Calculated properties

## BaZr6Pb [Cmcm]
DFT (PBEsol) results
compression modulus: 49 GPa

## copper tin sulfide Cu$_5$Sn$_2$S$_7$ [C2, no. 5], (112)-oriented surface
r2SCAN meta-GGA results
ΔE$_{ads}$ of undissociated H$_2$O at the r²SCAN level: -0.38 eV

## scandium hafnium nitride Sc$_2$HfN$_3$ [Immm, no. 71], (150)-oriented surface
r2SCAN meta-GGA results
surface energy: 1.9 J m⁻²

## Ca3Fe2Si3O12 [Ia-3d]
r²SCAN+U+rVV10 results
ρ$_{calc}$: 3.87 g/cm^3
energy relative to competing phases: -32 meV/atom
expt.: density = 3.859 g/cm³ (andradite (cubic garnet))

## LuBi3O6 [I-42m]
HSE06 hybrid DFT results
computed band-gap energy: 3.4 eV

## Cu2PtGa [P4/mmm], (111) surface, sites: 1
RPA, on RPBE's structures results
RPA adsorption energy of H: -0.38 eV

## Pd$_3$BiSbTe$_2$ [P3m1, no. 156]
r²SCAN+rVV10 results
volume per atom: 23 Å3/atom

## barium gallium oxide BaGa$_4$O$_7$ [P312, no. 149]
derived from a search for surface states (r²SCAN) results
bulk bandgap retention at the surface with a semilocal functional: 90 %

## Ba3Pd2O4Br2 [I4/mmm]
r²SCAN+rVV10 results
G: 39 GPa
Young modulus: 96 GPa

## calcium magnesium zirconium nitride CaMgZr$_2$N$_4$ [R3m, no. 160]
r2SCAN meta-GGA results
net magnetic moment μ: 0.0 Bohr magnetons per atom

## Re-Ir compound ReIr$_2$ [Pnma, no. 62]
r2SCAN meta-GGA results
formation energy: -0.2 eV/atom

## α-oxovanadium(IV) sulfate (001) surface
r²SCAN+rVV10 results
IE (semilocal DFT): 7.45 eV
electron affinity (semilocal DFT): 5.85 eV

## Li$_2$Ca$_2$MgSiN$_4$ [P2$_1$/m, no. 11]
r2SCAN meta-GGA results
net magnetic moment μ: 0.0 Bohr magnetons per atom

## scandium magnesium oxide Sc$_9$Mg$_3$O$_2$ [P$\bar{3}$m1, no. 164]
r2SCAN meta-GGA results
Wulff shape elongation: 1
equilibrium crystal shape (ECS) flatness: 1.05
largest {hkl} Wulff area fraction: 37 %
average surface energy γ$_{avg}$ of the Wulff particle: 1.17 J m⁻²
5 nm particle formation energy: -0.729 eV/atom
ECS sphericity: 0.93

## BiAsS4 [P21]
r²SCAN+rVV10 results
volume per atom: 26 Å3/atom

## elemental silicon
r²SCAN+rVV10 results
G: 68 GPa
Young modulus: 166 GPa
expt.: shear modulus = 66.7 GPa (298 K, Voigt-Reuss-Hill average), Young's modulus = 163 GPa (single crystal, listed for {111} crack plane)